Compound; Space group; System; Method; Work function [eV]
SrAuZnSi2; I-4m2; (100) surface, 8.5 Å film; r2SCAN; 3.61
Y5S6; C2/m; (010) surface, 17.3 Å film; MS1; 2.66
Ga2PdRu(110) surface; P4/mmm; film 4.3 angstroms in thickness; PBEsol; 4.84
Nb2ZrC2; -; (100) slab, film thickness ~10 Å, plane indexed on the ordered lattice, Si replacing the outermost C atoms; r2SCAN; 4.59